DFT results

Q: What does r2SCAN give for N_O in low-density a-InGaZnO4 (4.75 g/cm³) (at an O site originally bonded to Ga at 1.81 Å, In at 2.05 Å, In at 2.21 Å) (remark: a learned potential made the glass; not checked against measurements, and a related check on crystals missed; a single hole may be bound too weakly; one site in one model; may include the glass's own relaxation)?
A: The (+/0) level's depth below the conduction band minimum is 1.43 eV, the (0/−) level's depth below the conduction band minimum is 0.68 eV, the (+/0) level relative to the valence band maximum is 0.18 eV and the (0/−) level relative to the valence band maximum is 0.93 eV.

Q: What does HSE06 give for interstitial H in amorphous In-Ga oxide (In:Ga = 2:1) (180-atom sample no. 5) (remark: a learned potential made the glass; not checked against measurements; the RPA puts such levels lower in energy)?
A: The (+1/-1) CTL below the CBM (minimum-energy site for each charge, hydridic H only at -1) is -1.06 eV and the Ec − E(+1/-1), lowest-energy site for each charge state is -0.86 eV.